Simulation summary

As measured, ZnSe (F-43m) has a formation enthalpy of -163 kJ/mol (298 K). With r2SCAN+rVV10, we obtain for zinc selenide (ZnSe) (Fm-3m, cubic) a formation enthalpy of -0.54 eV atom⁻¹.

Calculations on SrMgAu (Pnma, orthorhombic) with r2SCAN yield a net magnetization of 0.00 Bohr magnetons per atom.

In the lab, TlSbSe2 (monoclinic, P21) shows a band gap of 0.82 eV (single crystal). Calculations on TlSbSe2 (P1, triclinic) with HSE06 yield a theoretical Eg of 1.37 eV.

Experimentally, Mo3Ge (Pm-3n) has a formation enthalpy of -21 kJ/mol. Calculations on A15 Mo3Ge (Pm-3n, cubic) with r2SCAN yield a formation enthalpy of -0.15 eV atom⁻¹.